{"formula": "slab model of the orthorhombic Pca21 ZrO2 (001) surface (free-standing, 6 cation layers)", "case": "polar c axis, 1×2 cell, 2 OH⁻ on the P+ face, 2 H⁺ on the P− face and 1 Sn_Zr per 53 Å², Sn in the P− surface cation layer", "xc": "r2SCAN on r2SCAN+rVV10 geometries", "remark": "not checked against measurements", "solution energy (taking up rutile SnO2 and giving off monoclinic ZrO2) [eV per Sn]": 0.197}
{"formula": "MoO2I2* → MoO2I* + I* on Mo(110) precovered with 14.3 Al/nm²", "case": "supercell area of 1.12 nm²", "xc": "RPBE//rev-vdW-DF2", "energy of the transition state relative to the gas-phase reactant [eV]": -2.12, "energy of the transition state less that on the clean surface, both relative to the gas [eV]": 1.57}
{"formula": "transition state of the gas-phase abstraction Al(N(CH3)2)3 + H → Al(CH3NCH2)(N(CH3)2)2 + H2", "case": "doublet PES", "xc": "ωB97X-D3(BJ)", "magnitude of the imaginary frequency [cm-1]": 1114, "total Hirshfeld charge on the first reactant's atoms [e]": 0.07, "net spin population on the first reactant's atoms": 0.49}
{"formula": "amorphous phase of In-Ga-Zn-O with 2:1:1 cation stoichiometry", "case": "O atom (neighbours Ga at 1.85 Å (which has 3 O), Zn at 1.93 Å (5 O), In at 2.07 Å (5 O); 2.33 Å from the defect) at an O vacancy (charge 0; the missing O was bonded to 1 In and 2 Ga; nearest metals Ga at 1.1 Å, Ga at 1.7 Å, In at 2.6 Å, In at 3.0 Å and Zn at 3.3 Å)", "xc": "LAK with a full core hole on r2SCAN geometries", "remark": "such values missed their lab check; a learned potential made the glass", "shift of the onset of the O K-edge absorption (relative to the same atom without the defect) [eV]": -1.15, "shift of the centroid of the O K-edge absorption (relative to the same atom without the defect) [eV]": 0.52}